Computed values

Bi2S3, 2D form by DFT-PBEsol (remark: doubtful: a label or description may not fit the structure that was computed) => mean distance from the Bi site to its first shell of neighbours 2.771 Å
Bi2CuSn (Pm, No. 6) by DFT-PBEsol => mean distance from the Bi site to its first shell of neighbours 3.644 Å